Computed values

Formula	Symmetry	experiment	Theory	Result
Cs2F6InNa	Fm-3m, cubic	density = 4.87 g/cm³ (K2NaCrF6 type, X-ray density)	DFT-HSE06	computed smallest direct band-gap energy E_g,dir 7.78 eV; density 4.76 g/cm3; E_hull (compound itself excluded from the hull) -32 meV/atom
Ag2Cl6Pd	R-3, rhombohedral	-	DFT (LDA)	magnetization M 0.00 μB per atom
AuCl	Cmme, orthorhombic	-	r²SCAN, averaged at 300 K	average hole effective mass 0.61 m_e
NaO4RbSc2	P2/m, monoclinic	-	DFT-HSE06	computed E_gap 5.22 eV